Computed values

Q: What does PBE0-D3(BJ) give for the gas-phase reaction SbCl2(NHMe) → SbCl2 + NHMe (remark: not checked against measurements)?
A: The bond dissociation enthalpy at 298 K is 248.7 kJ/mol and the reaction entropy at 298 K and 1 bar is 171 J/(mol K).

Task: estimate the rev-vdW-DF2 result for CH3CH(CH3)CH2CH(CH3)CH3 adsorbed on Ru(0001) (remark: this method missed its lab check).
Answer: adsorption energy (negative if bound) -0.76 eV and formation energy (against CH4(g) and H2(g)) 2.98 eV

Q: What does r²SCAN on r²SCAN+rVV10 geometries give for the reaction Si-H + HCl → Si-Cl + H2 of one molecule with one Si-H bond in hydrogenated amorphous silicon-carbon alloy (a-SiC:H) with 42 at.% H (model composition Si40C44H60) (lowest of all such bonds tested) (remark: barely checked against measurements; the glass is a bond-switching model; probably about 0.2 eV too low, to judge by coupled cluster on molecules)?
A: The transition-state energy (relative to the free gas and the empty glass) is 0.99 eV.

Q: What does rev-vdW-DF2 give for an ordered monolayer of the carboxylic acid C13H26O2 (R-COOH → RCOO* + H*, R = dodecyl, H* on a surface anion) on bare monoclinic WO3(001) (3.69 molecules per nm², 2 per cell) (remark: not checked against measurements; protons moved, so the layer isn't quite the equation's product)?
A: The reaction energy per molecule (from the uncoated surface and the gas, negative if favourable) is -2.22 eV and the reaction energy per area (from the uncoated surface and the gas, negative if favourable) is -8.2 eV/nm².